Calculated properties

## thermal-mode ALD Mo on Mo(111) (precursor: MoOCl₄, co-reactant: B₂H₆), doses: 10 Pa for 2 s then 100 Pa for 10 s, with 5 s purges
a mean-field microkinetic model on RPBE//rev-vdW-DF2 (worse than guessing on published processes) results
remark: this model missed its lab check; saturation is unsure, as dense layers rebuild the surface; no growth of Mo, with solid MoB2 favoured; that may be false, as this functional puts deposition too far uphill
net number of Mo atoms deposited per unit area per cycle at 100 °C: 0.00 atoms/nm²

## MoSi₂ thermal ALD using Mo(CO)₆ as the first precursor and Si₂H₆ as the second, on the Mo/Si-terminated tetragonal MoSi₂(110) substrate, doses: 10 Pa for 2 s then 100 Pa for 10 s, with 5 s purges
a mean-field microkinetic model on RPBE//rev-vdW-DF2 (worse than guessing on published processes) results
remark: this model missed its lab check; growth from the precursor alone may be false; the model has no sink for the precursor's carbon, so any that stays limits growth; no growth of MoSi2; that may be false, as this functional puts deposition too far uphill
net number of Mo atoms deposited per unit area per cycle at 400 °C: 0.00 atoms/nm²
net number of Si atoms deposited per unit area per cycle at 400 °C: 0.00 atoms/nm²